## missing oxygen atom in amorphous In-Sc oxide with an In-to-Sc atomic ratio of 5:1, avg. over sites
HSE06 (relaxed in HSE06) + transition-state theory with r2SCAN prefactors results
remark: a learned potential made the glass; not checked against measurements
log10(k/s⁻¹) for the lowest-barrier vacancy jump at 100 °C, q = +2: 4.7
log10(k/s⁻¹) for the lowest-barrier vacancy jump at 250 °C, q = +2: 7.1
log10(k/s⁻¹) for the lowest-barrier vacancy jump at 400 °C, q = +2: 8.4

## H_O in a-SnZnO (Sn:Zn = 2:1), q = -1, d(H–Sn) = 1.72 Å, d(H–Zn) = 2.11 Å, d_min(H···O) = 2.59 Å
r2SCAN meta-GGA results
remark: a learned potential made the glass; this method's wavenumbers just missed their lab check
highest harmonic vibrational frequency of H: 1766 cm-1
Bader charge of H: -0.39 e

## product-side complex on the gas-phase ligand-exchange pathway from MoO2(CH3)Cl + Al(CH3)3 to MoO2(CH3)2 + Al(CH3)2Cl, 2S+1 = 1
ωB97X-D3(BJ) results
molybdenum–chlorine distance for the bond that the reaction cleaves: 2.68 Å
Mayer bond order (MBO) of the Mo–Cl bond cleaved during the reaction: 0.52
aluminum–carbon distance for the bond that the reaction cleaves: 4.03 Å
Mayer bond order (MBO) of the Al–C bond cleaved during the reaction: 0.00
r(Mo–C) for the bond made in the reaction: 2.09 Å
Mo-C MBO (bond formed on reaction): 1.14

## single-electron reduction of [Cu(C3H4N2)3(H2O)2]²⁺ to [Cu(C3H4N2)3]⁺ with dissociation of 2 H2O (aq), ligand, in any protonation state: imidazole
ωB97M-V/C-PCM//B3LYP-D4 with no outer waters and a literature proton hydration energy results
remark: the same calculation in ωB97M-V/SMD missed its lab check
standard electrode potential relative to the standard hydrogen electrode (SHE): 0.60 V